Calculated properties

the RPA on parting layers (on PBEsol's orbitals, with r2SCAN+rVV10's spacing and relaxation) predicts that NaSbO₂(OH)₂ [C2/m, no. 12] has an exfoliation energy in the random phase approximation of 36.1 meV Å⁻².

the RPA on parting layers (on PBEsol's orbitals, with r2SCAN+rVV10's spacing and relaxation) predicts that Li₃Sb(OH)₆Cl₂ [P6₃mc, no. 186] has an exfoliation energy in the random phase approximation of 34.2 meV Å⁻².

the RPA on parting layers (on PBEsol's orbitals, with r2SCAN+rVV10's spacing and relaxation) predicts that Cd(OH)F [R3m, no. 160] has an exfoliation energy in the random phase approximation of 40.1 meV Å⁻².

the RPA on parting layers (on PBEsol's orbitals, with r2SCAN+rVV10's spacing and relaxation) gives HfSn₂F₈ [C2/m, no. 12] an exfoliation energy in the random phase approximation of 9.0 meV Å⁻².

the RPA on parting layers (on PBEsol's orbitals, with r2SCAN+rVV10's spacing and relaxation) gives AuSbO4 [P2/m] an exfoliation energy in the random phase approximation of 27.6 meV Å⁻².

the RPA on parting layers (on PBEsol's orbitals, with r2SCAN+rVV10's spacing and relaxation) predicts that NaSnP [P6₃mc, no. 186] has an exfoliation energy in the random phase approximation of 64.0 meV Å⁻².

the RPA on parting layers (on PBEsol's orbitals, with r2SCAN+rVV10's spacing and relaxation) gives Mo2Re3O2N8H5 [Cm] an exfoliation energy in the random phase approximation of 100.9 meV Å⁻².

the RPA on parting layers (on PBEsol's orbitals, with r2SCAN+rVV10's spacing and relaxation) gives W2Re3O2N8H5 [P1] an exfoliation energy in the random phase approximation of 99.0 meV Å⁻².